DFT-r2SCAN predicts that TmAgSe2 [P212121, #19] has a bulk modulus of 60 GPa.
DFT-r2SCAN predicts that Hf4PdAg [P4/mmm, #123] has a formation energy of -0.31 eV per atom.
Boltzmann equation in r2SCAN, with Ac's mass set to 138.9 gives Ac3BiO7 [Cmcm, #63] (temperature: 300, mass of: Ac, mass: 138.9) a share of the lattice thermal conductivity that is tunnelling between modes at 300 K by the Boltzmann equation in r2SCAN, with one element's mass changed of 13.03 %, a share of the heat-carrying phonons' scattering that is by four-phonon collisions at 300 K by the Boltzmann equation in r2SCAN, with one element's mass changed of 17.0 %, a free path beyond which half of the heat is carried at 300 K by the Boltzmann equation in r2SCAN, with one element's mass changed of 48.1 nm, a lattice thermal conductivity along a at 300 K by the Boltzmann equation in r2SCAN, with one element's mass changed of 2.14 W/(m K), a lattice thermal conductivity along b at 300 K by the Boltzmann equation in r2SCAN, with one element's mass changed of 3.42 W/(m K) and a lattice thermal conductivity along c at 300 K by the Boltzmann equation in r2SCAN, with one element's mass changed of 4.50 W/(m K).
r2SCAN+DMFT at 600 K with a fixed double counting, paramagnetic, from the conductivity under 0.5 eV gives Mn3Sn [Fm-3m, #225] (double counting: fixed, bands: r2scan, kelvin: 600, wavelength: 5000) a plasma energy of the conductivity under 0.5 eV by DMFT of 3.34 eV.
DFT-r2SCAN predicts that Hf2Zn3 [Cmcm, #63] has a bulk modulus of 122 GPa.
DFT-HSE06 gives SrPrVO4 [I4mm, #107] a density of 6.13 g/cm³ and an energy above competing phases of 5 meV/atom.
DFT-r2SCAN gives Sc5GeTe5 [C2/m, #12] a volume of 26.6 Å³ per atom.
DFT-r2SCAN gives the (101) surface of Ag2InGaTe4 [I-4] a surface energy of 0.30 J/m².
DFT-r2SCAN gives Pt7Cu [Fm-3m, #225] a shear modulus of 79 GPa and a Young's modulus of 215 GPa.
r2SCAN+U predicts that Ba2V3O9 [P21, #4] (remark: without scattering by spins) has a lattice thermal conductivity along a at 300 K by the Boltzmann equation in r2SCAN+U of 0.71 W/(m K), a lattice thermal conductivity along b at 300 K by the Boltzmann equation in r2SCAN+U of 1.09 W/(m K), a lattice thermal conductivity along c at 300 K by the Boltzmann equation in r2SCAN+U of 0.87 W/(m K), a lattice thermal conductivity in its best direction at 300 K by the Boltzmann equation in r2SCAN+U of 1.09 W/(m K) and a mean lattice thermal conductivity with one isotope of each element at 300 K by the Boltzmann equation in r2SCAN+U of 0.88 W/(m K).
DFT-r2SCAN gives Ta2Cr2C3 [C2/m, #12] a density of 10.76 g/cm³, an energy above competing phases of -1 meV/atom, a cohesive energy of 6.93 eV/atom and a states at Fermi level of 0.35 per eV per atom.
DFT-HSE06 predicts that BaCuInF7 [C2/c, #15] has a free path beyond which half of the heat is carried at 300 K by the Boltzmann equation in HSE06 of 6.9 nm and a share of the heat-carrying phonons' scattering that is by four-phonon collisions at 300 K by the Boltzmann equation in HSE06 of 23.2 %.
r2SCAN+U with independent particles and HSE06's gap, at 589 nm gives hexagonal FeInO3 (gap: HSE06, wavelength: 589, thickness: 200) a refractive index at 589 nm, if that lies below the direct gap of 2.20 and a birefringence at 589 nm, if that lies below the direct gap of 0.039.
the Boltzmann equation for a metal (on r2SCAN's electron-phonon coupling, with PBEsol's spin-orbit correction) predicts that YPb2 [Cmcm, #63] has a mean free path of electrons at 300 K in r2SCAN, with any correction for spin-orbit coupling of 3.0 nm, a phonon-limited resistivity at 300 K of 65.79 μΩ cm, a resistivity at 300 K of a square wire 8 nm wide in r2SCAN, with any correction for spin-orbit coupling of 69.8 μΩ cm, a Drude lifetime of the electrons at 300 K in r2SCAN, with any correction for spin-orbit coupling of 4.2 fs, a ratio of the highest to the lowest resistivity by direction in r2SCAN, with any correction for spin-orbit coupling of 1.55 and a phonon-limited resistivity at 300 K along the best direction in r2SCAN, with any correction for spin-orbit coupling of 53.04 μΩ cm.
DFT-r2SCAN predicts that RbCu5Se3 [Pmma] has a magnetic moment of 0.00 μB per atom.
r2SCAN, averaged at 300 K, over all directions gives RaSi2O5 [C2/c] a mean hole mass of 12.38 mₑ.